Crystal & Symmetry & System & Functional & Remark & Work function [eV] \\
\hline
MnCuGa(10$\bar{1}$0) & P$\bar{6}$2m & t$_{film}$ = 8.1 Å & r2SCAN+rVV10 & - & 4.49 \\
IrAg$_{2}$CuAl$_{4}$(11$\bar{2}$0) & P3m1 & t$_{film}$ = 8.4 Å & DFT-LDA & doubtful: the cells may differ in a second way, such as a distortion that only some of them made, so their differences needn't come from the stated change & 4.50 \\
MgScPt(10$\bar{1}$0) & P$\bar{6}$2m & t$_{film}$ = 6.1 Å & HSE06 hybrid DFT & - & 3.53 \\
FeCo$_{3}$Ni$_{2}$(1 0 0) & C2/m & t$_{film}$ = 10.4 Å & HSE12s & doubtful: the run may have ended in a false, metastable or unconverged electronic or spin state & 3.68 \\
Ni5Ga2Sb & I4/mmm & (100) surface, 9.3 Å film & rMS-RPBEl & - & 4.55 \\
Zr4CoPt & I422 & (100) surface, 9.7 Å film & DFT-LDA & - & 2.46 \\
CaAgGa4 & C2/m & (110) surface, 5.1 Å film & HSE06 hybrid DFT & - & 3.62 \\
PdSe$_{6}$I$_{2}$ & - & point defect Bi$_{\mathrm{Se}}$ (site 2 of 3) in a sheet, 1 in every 24 substituted & HSE06+D3(BJ) & doubtful: a missing or small moment may come from starting with too little spin, or none & 4.84 \\
YAu$_{2}$In(10$\bar{1}$0) & P6$_{3}$/mmc & t$_{film}$ = 12.2 Å & DFT-LDA & - & 3.75 \\
Ru7Co & P-6m2 & (11-20) surface, 4.0 Å film & DFT (PBEsol) & - & 4.50 \\
Ir$_{3}$Zn$_{7}$(1 0 0) & C2/m & t$_{film}$ = 20.0 Å & BEEF-vdW & - & 4.98 \\
Ti$_{2}$Au(0 0 1) & I4/mmm & t$_{film}$ = 22.3 Å & HSE06 hybrid DFT & - & 4.24 \\
Ti$_{5}$PdSb$_{2}$(1 0 1) & I4/mcm & t$_{film}$ = 11.5 Å & r2SCAN+SOC & - & 3.89 \\
WReSe$_{4}$ & Pmmn & two-dimensional (2D) nanosheet, 2L & r2SCAN meta-GGA & - & 4.21 \\
NbV$_{6}$Mo$_{2}$ & - & (001) surface slab, film thickness ~9 Å, plane indexed on the ordered lattice, Ti replacing the outermost V atoms & HSE06 hybrid DFT & - & 3.25 \\
NbMo2Se4Te2 & - & neutral Mo vacancy (next to 6 Se) in a sheet, 27-atom cell & DFT (PBEsol) & - & 4.86 \\
Ta$_{6}$Mo(1 0 1) & I4/mmm & t$_{film}$ = 9.6 Å & r2SCAN+SOC & - & 3.72 \\
Ba2SrMg & P4/mmm & (110) surface, 15.3 Å film & DFT (PBEsol) & doubtful: the differences between the cells may be largely numerical noise or rounding & 2.56 \\
Rh$_{2}$Pd(1 0 0) & I4/mmm & t$_{film}$ = 4.0 Å & HSE06 hybrid DFT & - & 4.40 \\
MgYAu$_{2}$(1 1 0) & P4/mmm & t$_{film}$ = 7.2 Å & r2SCAN meta-GGA & - & 3.44 \\
Pd$_{7}$Ag$_{2}$(11$\bar{2}$0) & P$\bar{3}$1m & t$_{film}$ = 9.6 Å & HSE06 hybrid DFT & - & 4.85 \\
MoGaO$_{4}$(1 1 0) & I4$_{1}$md & t$_{film}$ = 4.6 Å & optB88-vdW & doubtful & 5.12 \\
CaPd$_{4}$Ge$_{2}$(0 0 1) & P4$_{2}$/mnm & t$_{film}$ = 3.9 Å & HSE06 hybrid DFT & doubtful & 4.28 \\
PtPd$_{5}$(11$\bar{2}$0) & P$\bar{6}$m2 & t$_{film}$ = 5.4 Å & r2SCAN meta-GGA & - & 5.11 \\
Ti$_{6}$SnSb$_{2}$(10$\bar{1}$0) & P$\bar{6}$2m & t$_{film}$ = 12.4 Å & r2SCAN meta-GGA & - & 3.85 \\
Ti$_{2}$N(10$\bar{1}$1) & P$\bar{3}$1m & t$_{film}$ = 6.5 Å & vdW-DF2 & - & 3.44 \\
MgLaPd$_{2}$Ge$_{2}$ & - & (10$\bar{1}$0) surface slab, film thickness ~8 Å, plane indexed on the ordered lattice, Pt replacing the outermost Pd atoms & HSE06 hybrid DFT & - & 3.75 \\
NbFeNi$_{2}$(1 0 0) & I4/mmm & t$_{film}$ = 3.6 Å & HSEsol & doubtful & 4.28 \\
MgRu$_{2}$Al$_{3}$(1 1 0) & P4/mmm & t$_{film}$ = 8.7 Å & r2SCAN meta-GGA & - & 4.41 \\
AuCu & I41/amd & (001) surface, 12.0 Å film & r2SCAN+D3(BJ)-ATM & - & 4.81 \\
Ti$_{3}$Pd$_{2}$(1 1 0) & P4/mmm & t$_{film}$ = 6.0 Å & HSE06 hybrid DFT & - & 3.85 \\
TaPd(1 0 0) & P4/nmm & t$_{film}$ = 6.6 Å & HSE06 hybrid DFT & - & 3.90 \\